Computed values

[r2SCAN] θ-Al2O3 in C2/m, Ga on Al's site next to interstitial H, charge -1, C1 symmetry, local vibrational mode: the 3rd highest of 3, a bend or wag of H across its bonds to Al and Al: proportion of the vibrational mode's kinetic energy localised on the hydrogen of the defect = 0.92
[r2SCAN] diamond-cubic Ge in Fd-3m, Al on Ge's site next to interstitial F, at the measured lattice, charge 0, C1 but nearly Cs symmetry, local vibrational mode: the 4th highest of 4 (remark: the cell may be too small): proportion of the vibrational mode's kinetic energy localised on the aluminum of the defect = 0.50, proportion of the vibrational mode's kinetic energy localised on the fluorine of the defect = 0.23, fraction of the mode's kinetic energy on a Ge atom 1.91 Å from the defect's F atom = 0.18, fraction of the mode's kinetic energy on a Ge atom 2.41 Å from the defect's Al atom = 0.07, tilt of the defect Al atom's oscillation direction away from ⟨111⟩ = 16 deg
[r2SCAN] GaN, complex of B replacing Ga and P replacing N (B_Ga–P_N), charge 0, Cs symmetry, local vibrational mode: the 7th highest of 7, mostly of atoms other than the defect's B, in a phonon gap: proportion of the vibrational mode's kinetic energy carried by an N neighbour 1.64 Å away from the B of the defect (greater share of 2 such neighbours) = 0.02, fractional contribution to the mode's kinetic energy from the smaller contributor of 2 nitrogen atoms 1.64 Å from the defect's boron = 0.02
[r2SCAN] GaP, complex of Si replacing Ga and Si replacing Ga (Si_Ga–Si_Ga), charge 0, Cs symmetry, local vibrational mode: the 4th highest of 6, shared by the defect's Si and Si (remark: the structure may be metastable in r2SCAN): fraction of the mode's kinetic energy on a P atom 2.27 Å from the defect's Si atom (smaller fraction of 2 such atoms) = 0.04, angle of the motion from a ⟨111⟩ direction for the defect's Si with the longer distance to its nearest P = 22 deg
[r2SCAN] 4H-SiC, complex of a native C interstitial and a native C interstitial (C_i–C_i), 4H polytype, charge +1, Cs symmetry, local vibrational mode: the 2nd highest of 4, shared by the defect's C and C: proportion of the vibrational mode's kinetic energy carried by the other atom of the defect's C pair = 0.41, proportion of the vibrational mode's kinetic energy localised on one carbon atom 1.43 Å from the defect's carbon = 0.31, proportion of the vibrational mode's kinetic energy localised on one carbon atom 1.39 Å from the defect's carbon = 0.14, kinetic energy distribution (KED) fraction for one of the two C atoms in the defect = 0.12, vibration angle from the c-axis for the other defect C atom = 51 deg
[r2SCAN] o-HfO2 in Pca21, #29, complex of La replacing Hf and N replacing O (La_Hf–N_O), charge +1, at a 3-fold site of O, C1 symmetry, local vibrational mode: the only one, mainly a stretch of O-N: proportion of the vibrational mode's kinetic energy localised on the nitrogen of the defect = 0.54, modal KE fraction (O neighbour, 1.39 Å from defect N) = 0.45
[r2SCAN] cubic Y2O3 in Ia-3, interstitial H next to interstitial H, charge 0, C1 symmetry, local vibrational mode: the 3rd highest of 6 (remark: the structure may be metastable in r2SCAN): mode localization (kinetic energy fraction) on the defect's H atom closest to Y = 0.98, angle of the vibration direction to a ⟨110⟩ axis for the defect's hydrogen atom nearest to yttrium = 7 deg
[r2SCAN] InP, complex of Mg replacing In and O replacing P (Mg_In–O_P), charge 0, C3v symmetry, local vibrational mode: the 4th highest of 4, 2-fold degenerate, in a phonon gap: fraction of the mode's kinetic energy on a nearby In atom (smaller contribution of 2 such atoms) = 0.03
[r2SCAN] molybdenite (MoS2) in P63/mmc, #194, complex of C replacing S and Re replacing Mo (C_S–Re_Mo), 2H polytype, at the measured lattice, charge +1, Cs symmetry, local vibrational mode: the highest of 3: proportion of the vibrational mode's kinetic energy localised on the carbon of the defect = 0.94, fraction of the mode's kinetic energy on a Mo atom 2.02 Å from the defect's C atom = 0.03, polar angle θ of the displacement relative to c (defect C) = 88 deg
[r2SCAN] zinc-blende SiGe, complex of Sn replacing Ge and F at an interstitial site (Sn_Ge–F_i), an ordered alloy, charge +1, C1 but nearly Cs symmetry, local vibrational mode: the 2nd highest of 5 found about its light atoms, mostly of atoms other than the defect's F (remark: the defect has a further local mode, which wasn't calculated): fraction of the mode's kinetic energy on a Si atom 1.68 Å from the defect's F atom = 0.42, kinetic energy fraction of the mode localized on a Si atom near the defect = 0.12
[r2SCAN] wurtzite ZnO in P63mc, S on O's site next to a vacancy of Zn, charge 0, Cs symmetry, local vibrational mode: the 4th highest of 4 found about its light atoms, in a phonon gap: proportion of the vibrational mode's kinetic energy localised on the sulfur of the defect = 0.46, mode KE fraction on one Zn at 2.35 Å from defect S (higher of 2 values) = 0.08, fraction of the mode's kinetic energy on a Zn atom 2.35 Å from the defect's S atom (smaller fraction of 2 such atoms) = 0.07, modal KE fraction (O neighbour, 1.75 Å from defect S) = 0.05, polar angle θ of the displacement relative to c (defect S) = 61 deg
[r2SCAN] hexagonal La2O3 in P-3m1, Si on La's site next to a vacancy of O, charge +3, at a 4-fold site of O, 6-fold site of O and a 4-fold site of O, C1 symmetry, local vibrational mode: the highest of 4: proportion of the vibrational mode's kinetic energy localised on the silicon of the defect = 0.47, proportion of the vibrational mode's kinetic energy carried by an O neighbour 1.66 Å away from the Si of the defect (greater share of 2 such neighbours) = 0.27, fractional contribution to the mode's kinetic energy from the smaller contributor of 2 oxygen atoms 1.66 Å from the defect's silicon = 0.20, modal KE fraction (O neighbour, 1.68 Å from defect Si) = 0.03, polar angle θ of the displacement relative to c (defect Si) = 72 deg
[r2SCAN] α-quartz GeO2, complex of P replacing Ge and Y replacing Ge (P_Ge–Y_Ge), charge 0, C1 symmetry, local vibrational mode: the 8th highest of 9, mostly of atoms other than the defect's P, in a phonon gap: modal KE fraction (O neighbour, 1.49 Å from defect P) = 0.42, proportion of the vibrational mode's kinetic energy carried by an O neighbour 1.56 Å away from the P of the defect (greater share of 2 such neighbours) = 0.14, fractional contribution to the mode's kinetic energy from the smaller contributor of 2 oxygen atoms 1.56 Å from the defect's phosphorus = 0.11, proportion of the vibrational mode's kinetic energy localised on the phosphorus of the defect = 0.08, modal KE fraction (O neighbour, 1.54 Å from defect P) = 0.06, kinetic energy fraction of the mode localized on an Y atom near the defect = 0.05
[r2SCAN] ZnSe, complex of Li replacing Zn and H at an interstitial site (Li_Zn–H_i), charge 0, C3v symmetry, local vibrational mode: the 2nd highest of 3, 2-fold degenerate (remark: the cell may be too small): proportion of the vibrational mode's kinetic energy localised on the lithium of the defect = 0.85, proportion of the vibrational mode's kinetic energy localised on the hydrogen of the defect = 0.10
[r2SCAN] GaSb, complex of a Ga antisite on the Sb site and H at an interstitial site (Ga_Sb–H_i), charge -1, Cs but nearly C3v symmetry, local vibrational mode: the 2nd highest of 5, a bend or wag of H across its bonds to Ga and Ga (remark: less sure, as it changed much with one k-point): proportion of the vibrational mode's kinetic energy localised on the hydrogen of the defect = 0.75, fraction of the mode's kinetic energy on a Ga atom 1.70 Å from the defect's H atom = 0.08, kinetic energy fraction of the mode localized on a Ga atom near the defect = 0.06, fraction of the mode's kinetic energy on a Ga atom 1.62 Å from the defect's H atom = 0.02, tilt of the defect H atom's oscillation direction away from ⟨111⟩ = 20 deg
[r2SCAN] zinc-blende GaAs in F-43m, As on Ga's site next to Be on Ga's site, charge 0, Cs symmetry, local vibrational mode: the highest of 3: proportion of the vibrational mode's kinetic energy localised on the beryllium of the defect = 0.93, proportion of the vibrational mode's kinetic energy carried by an As neighbour 2.28 Å away from the Be of the defect (greater share of 2 such neighbours) = 0.03, fractional contribution to the mode's kinetic energy from the smaller contributor of 2 arsenic atoms 2.28 Å from the defect's beryllium = 0.03, tilt of the defect Be atom's oscillation direction away from ⟨110⟩ = 0 deg
[r2SCAN] 2H-WSe2 in P63/mmc, N on Se's site next to P on Se's site, 2H polytype, at the measured lattice, charge 0, C1 symmetry, local vibrational mode: the 6th highest of 7, mainly a stretch of W-P: proportion of the vibrational mode's kinetic energy localised on the phosphorus of the defect = 0.87, fraction of the mode's kinetic energy on a W atom 1.98 Å from the defect's N atom = 0.09, polar angle θ of the displacement relative to c (defect P) = 54 deg
[r2SCAN] ZrSiO4 in I41/amd, La on Zr's site next to interstitial H, charge 0, C1 symmetry, local vibrational mode: the 3rd highest of 4, mostly of atoms other than the defect's H, in a phonon gap: modal KE fraction (O neighbour, 0.99 Å from defect H) = 0.54, kinetic energy fraction of the mode localized on a Si atom near the defect = 0.29, proportion of the vibrational mode's kinetic energy localised on the hydrogen of the defect = 0.09
[r2SCAN] AlN, complex of a native N interstitial and a native N interstitial (N_i–N_i), charge +1, C1 symmetry, local vibrational mode: the highest of 3, shared by the defect's N and N: proportion of the vibrational mode's kinetic energy carried by the other atom of the defect's N pair = 0.52, kinetic energy distribution (KED) fraction for one of the two N atoms in the defect = 0.35, fractional contribution to the kinetic energy of the mode from one nitrogen atom located 1.40 Å from the defect nitrogen = 0.06, fractional contribution to the kinetic energy of the mode from one nitrogen atom located 1.41 Å from the defect nitrogen = 0.05, vibration angle from the c-axis for the other defect N atom = 52 deg
[r2SCAN] AlAs, complex of C replacing As and O replacing As (C_As–O_As), charge 0, Cs symmetry, local vibrational mode: the 2nd highest of 12 found about its light atoms (remark: further local modes may be missing): proportion of the vibrational mode's kinetic energy localised on the carbon of the defect = 0.83, proportion of the vibrational mode's kinetic energy carried by an Al neighbour 2.04 Å away from the C of the defect (greater share of 2 such neighbours) = 0.07, fractional contribution to the mode's kinetic energy from the smaller contributor of 2 aluminum atoms 2.04 Å from the defect's carbon = 0.07, tilt of the defect C atom's oscillation direction away from ⟨110⟩ = 0 deg
[r2SCAN] C in Fd-3m, Be on C's site next to interstitial H, charge 0, Cs symmetry, local vibrational mode: the highest of 3, an asymmetric C-H-Be stretch (remark: may depend on the cell's size and k-points): proportion of the vibrational mode's kinetic energy localised on the hydrogen of the defect = 0.94, fraction of the mode's kinetic energy on a C atom 1.10 Å from the defect's H atom = 0.04, proportion of the vibrational mode's kinetic energy localised on the beryllium of the defect = 0.02, tilt of the defect H atom's oscillation direction away from ⟨111⟩ = 5 deg
[r2SCAN] wurtzite BeO, complex of an O monovacancy and H at an interstitial site (V_O–H_i), charge -1, Cs symmetry, local vibrational mode: the 2nd highest of 3: proportion of the vibrational mode's kinetic energy localised on the hydrogen of the defect = 0.92, mode KE fraction on one Be at 1.36 Å from defect H (higher of 2 values) = 0.02, fraction of the mode's kinetic energy on a Be atom 1.36 Å from the defect's H atom (smaller fraction of 2 such atoms) = 0.02, polar angle θ of the displacement relative to c (defect H) = 87 deg